Simulation summary

Q: What does r2SCAN with half a core hole give for the mean spectrum of 8 random O atoms in amorphous In2O3 (defect-free, quenched sample 5, 1 eV broadening, energy scale calibrated to ZnO's measured peak) (remark: not checked against measurements; a learned potential made the glass)?
A: The cross section at the 1st of 2 maxima in the O K-edge NEXAFS spectrum is 1.13 Mb and the absolute height of the 2nd of 2 peaks in the oxygen K-edge absorption spectrum is 0.82 Mb.

Q: What does DD-PBE0 on HSE06 geometries give for fluorine substituting for oxygen adjacent to nitrogen substituting for oxygen in cubic Y2O3 (space group No. 206) (charge +1, spin 1/2, about C1 symmetry, nucleus: F with 4 Y at 2.33 to 2.53 Å, part of the defect, 2.96 Å from the atom with the most spin)?
A: The isotropic ¹⁹F hyperfine coupling constant is -2.34 MHz, the anisotropic hf coupling A_aniso of ¹⁹F (A∥ = A_iso + 2A_aniso) is 3.04 MHz and the atomic spin population (Voronoi partitioning) is 0.000 electrons.

Q: What does PBEsol ΔSCF on r2SCAN+rVV10 geometries give for an F atom (in C4F5; bonded to C, and to Ti of the surface) of reacted hexafluorobutadiene (split into C4F5 (on Ti) and F (on Ti)) on bare TiN(100) (coverage 0.86 per nm²) (remark: not checked against measurements; other products may be lower)?
A: The ΔE_B(F 1s) + Φ(adsorbate-free surface), relative to gaseous C4F6 F bonded to C at 1.35 Å is -3.43 eV.

Task: estimate the HSE06 at r2SCAN's lattice result for oxygen substituting for fluorine adjacent to oxygen substituting for fluorine in CaF2 (space group No. 225) (q = +2, point group Cs, approximately C_2v).
Answer: d(O–O) at the defect 1.200 Å

Q: What does rev-vdW-DF2//r2SCAN+rVV10 give for the reaction Al* + 3 F* + C2H6(g) → Al vacancy + AlF2(C2H5)(g) + HF(g) at a top Al atom (originally bonded to 6 F) on α-AlF3(01-12) at its sixfold-coordinated site (1.92 nm² supercell) (remark: r2SCAN+rVV10 missed its lab check on which materials etch)?
A: The overall reaction energy per atom removed is 6.57 eV.

Q: What does r2SCAN-D4//ωB97X-D3(BJ) give for the gas-phase abstraction by atomic Cl from Ni(tmeda)Cl2, giving Ni(CH3N(CH3)CH2CHN(CH3)CH3)Cl2 and HCl (tmeda: tetramethylethylenediamine) (remark: the same calculation in ωB97M-V missed its lab check on activation energies; spin-contaminated; part of the path wasn't followed, so the barrier may be higher)?
A: The 298 K activation enthalpy for the doublet channel measured from the separated-reactant asymptote is -76.3 kJ mol⁻¹.

Task: estimate the ωB97M-V/SMD//B3LYP-D4 result for oxidation of the Si-H bond of Si(OSiH3)(SiH3)2-H by H2O2 in aqueous NH3-containing solution, Si(OSiH3)(SiH3)2-H modelling native SiOx on Si (stepwise oxidation mechanism, with 3 additional explicit waters, etchant as a preformed complex at 1 M) (remark: this method missed its lab check).
Answer: ΔG_RC relative to isolated reactants (T = 25 °C) 29.9 kJ mol⁻¹, free energy of TS1 (Si–O formation with H transfer) relative to the isolated reactants at 25 °C 33.1 kJ mol⁻¹, Gibbs energy of the addition intermediate at 25 °C measured from the isolated reactants 25.9 kJ mol⁻¹ and relative free energy of the product complex (PC) at 25 °C, with the sum of the isolated reactants set to zero -417.1 kJ mol⁻¹

Task: estimate the DD-PBE0 on r2SCAN geometries result for an excess W atom in non-crystalline LaAlO3 (defect charge +3, E_F at mid-gap, mean over cells (lowest-energy site in each)) (remark: not checked against measurements; a learned potential made the glass).
Answer: solution energy relative to an isolated W atom -6.17 eV

Task: estimate the r2SCAN+rVV10 result for the band of the O-C stretch of CH2 bonded to two Mo and O (one mode per cell) at the reacting site after the step OMe* → H2C=O* + H* (earlier: OMe is adsorbed alone) on clean Mo(110) surface (1.1 nm² surface cell) (remark: such values missed their lab check in r2SCAN+rVV10; the product may have lower forms).
Answer: harm. freq. 876 cm⁻¹ and harmonic frequency of the deuterated isotopologue (D replacing H) 858 cm⁻¹

Q: What does rev-vdW-DF2 give for ring adsorbate cyclo[C(CH3)CH(Si)CHCHCH] on ScSi(010) (Sc/Si-terminated, c < a < b) (remark: some starts fell apart, so it may be short-lived)?
A: The total net Bader charge summed over the adsorbate atoms is -0.96 e, the Δφ on adsorption at 1.16 nm² per adsorbate is 0.05 eV and the highest harmonic vibrational frequency of the adsorbate is 3106 cm⁻¹.

Task: estimate the r2SCAN result for a vacant O site with S introduced at the defect near the boundary between HfO2 and (001)-oriented Si (a-HfO2, 0.3 Å from interface 1 = upper Si(001) surface in contact with HfO2) (remark: one site in one model; a metastable level in HSE06; includes a wider rearrangement of the stack; the same calculation in HSE06 missed its lab check).
Answer: +2/+1 trap level above the silicon valence band edge 0.74 eV

Task: estimate the rev-vdW-DF2//r2SCAN+rVV10 result for BF3 adsorbate on a clean AlN(10-10) substrate (coverage 1.08 per nm², reacted: split into BF2 (on Al and N) and F (on Al), 1 B-F bond opened) (remark: not checked against measurements; other products may be lower).
Answer: adsorption energy of the reacted state relative to the gas-phase molecule (negative if exothermic) -3.27 eV